We ran r2SCAN on an O atom (bonded to 3 Ga; 3.74 Å from the defect) at an O vacancy holding one H (charge +1; as H on metal; the missing O was bonded to 3 Ga; nearest metals Ga at 1.8 Å, Ga at 1.8 Å, Ga at 2.2 Å, Ga at 3.5 Å and Ga at 3.9 Å) in amorphous In-Ga-O with In:Ga = 1:5 (remark: not checked against measurements; a learned potential made the glass; without the cell's charged background, about 0.2 eV higher per unit of positive charge; with the core hole its sign may differ) and found that its initial-state contribution to the O 1s binding energy shift from the average over O atoms in the defect-free film is 1.01 eV and its initial-state contribution to the O 1s binding energy shift, referenced to the same atom with no defect present is 0.00 eV.